Calculated properties

With r2SCAN+rVV10, we obtain for FeTa2Se5 in Cmcm a log moment slope with log volume of 0.84 and a hydrostatic bulk modulus of 31.2 GPa.

Calculations on CaZrCo4P4 in P4/mmm, tetragonal with r2SCAN yield a log moment slope with log volume of 1.20 and a hydrostatic bulk modulus of 148 GPa.

Calculations on V3Fe2Ru2 in R-3m with r2SCAN yield a log moment slope with log volume of 4.17 and a hydrostatic bulk modulus of 184 GPa.

Calculations on Sr4CaYCu4Co2O14 in C2/m, monoclinic with r2SCAN+U yield a log moment slope with log volume of 0.36 and a hydrostatic bulk modulus of 122 GPa.

Calculations on Mn2Ni5Si in Pbam, orthorhombic with r2SCAN yield a log moment slope with log volume of 0.42 and a hydrostatic bulk modulus of 188 GPa.

Calculations on A-site-ordered perovskite BaLaCo2O6 with r2SCAN+U yield a log moment slope with log volume of 0.18 and a hydrostatic bulk modulus of 169 GPa.

With r2SCAN, we obtain for Gd3Ni13B2 in P6/mmm, hexagonal a log moment slope with log volume of 0.33 and a hydrostatic bulk modulus of 166 GPa.

With r2SCAN, we obtain for TiNbMoCo in F-43m, cubic a log moment slope with log volume of 2.27 and a hydrostatic bulk modulus of 186 GPa.